DFT results

crystal; space group; theory; result
K3AuGe4; Pmmn, No. 59; r2SCAN meta-GGA; "44 component of the elastic stiffness tensor in Voigt notation 9.0 GPa; 55 component of the elastic stiffness tensor in Voigt notation 4.1 GPa; 66 component of the elastic stiffness tensor in Voigt notation 9.9 GPa"
Na2TlPaTe4; P2/m, No. 10; r2SCAN+rVV10; "average QTAIM charge of Na 0.86 e; average QTAIM charge of Tl 0.42 e; average QTAIM charge of Pa 1.90 e; average QTAIM charge of Te -1.01 e"
Pd4Cu3In2; C2/m, No. 12; r2SCAN meta-GGA; "unscreened free-carrier plasma energy ħω_p 6.74 eV; minimum unscreened ħω_p over polarizations 5.63 eV; −ε′/ε″ (633 nm) 0.80; total solar absorptance of an opaque surface 30 %; daylight transmission at 10 nm thickness 35 %; width of the photon-energy range with hyperbolic dispersion 0.00 eV"
YAgGe; P-62m, No. 189; r2SCAN meta-GGA; "dNN(Ag–Ge) 2.72 Å; dNN(Y–Ge) 2.96 Å"
Pb2InBr5; P2_1/c, No. 14; r2SCAN+rVV10; "shear modulus μ 11.5 GPa; modulus of elasticity in tension 30.1 GPa; lateral contraction ratio ν 0.31; density 6.22 g/cm3; bulk modulus (K) 26.1 GPa; elastic anisotropy (universal index) 0.23"
C14H6Cl2CuN2O8; P-1, No. 2; r2SCAN+rVV10; a-axis hole effective mass 1.5 m₀
NaMnPaSe4; Imma, No. 74; r2SCAN+rVV10; "number of 3d electrons per manganese atom in filled states 5.3; centroid of the occupied Mn 3d PDOS (E_VBM = 0) -2.83 eV; number of 6d electrons per protactinium atom in filled states 2.7; number of 5f electrons per protactinium atom in filled states 1.7; centroid of the occupied Pa 5f PDOS (E_VBM = 0) -1.47 eV; number of 4p electrons per selenium atom in filled states 4.6"
MnZr2S4; C2/m, No. 12; r2SCAN meta-GGA; net magnetization 0.0 μ_B/atom
Tl2AgF8; C2/m, No. 12; HSE06 hybrid DFT; theoretical VBM–CBM gap 2.6 eV
stillwellite-type strontium boroarsenate; -; r2SCAN meta-GGA; "average QTAIM charge of Sr 1.71 e; average QTAIM charge of B 2.44 e; average QTAIM charge of As 2.83 e; average QTAIM charge of O -1.40 e"
C14H13BrHgI2N4; P-1, No. 2; r2SCAN+rVV10; theoretical VBM–CBM gap 3.5 eV
Y2NiIr4P3; P-4m2; r2SCAN meta-GGA; "number of 4d electrons per yttrium atom in filled states 2.2; occupied Y 4d band centre relative to EF -3.30 eV; number of 3d electrons per nickel atom in filled states 8.8; occupied Ni 3d band centre relative to EF -2.15 eV; number of 5d electrons per iridium atom in filled states 7.9; occupied Ir 5d band centre relative to EF -3.88 eV"
Ag2Au3S3; C2, No. 5; r2SCAN+rVV10; "Drude plasma energy ħΩ_p 2.10 eV; Fermi velocity vF (rms) 2.65 ×10⁵ m/s; ρ0 × λ 32.3 ×10⁻¹⁶ Ω m²; ħω_p,min 1.34 eV; Drude plasma energy (maximum over directions) 2.84 eV; resistivity–mean free path product along the best axis 19.2 ×10⁻¹⁶ Ω m²"
Y3NiAl5; P-62m, No. 189; r2SCAN meta-GGA; "number of 4d electrons per yttrium atom in filled states 2.2; occupied Y 4d band centre relative to EF -1.98 eV; number of 3d electrons per nickel atom in filled states 8.9; occupied Ni 3d band centre relative to EF -1.98 eV; number of 3p electrons per aluminum atom in filled states 2.3; occupied Al 3p band centre relative to EF -2.60 eV"
Ag7Al; Fm-3m, No. 225; r2SCAN meta-GGA; mean atomic volume 17 Å^3/atom
ThSiO4; P21/c; r2SCAN meta-GGA; "number of 2p electrons per oxygen atom in filled states 4.9; centroid of the occupied O 2p PDOS (E_VBM = 0) -2.25 eV"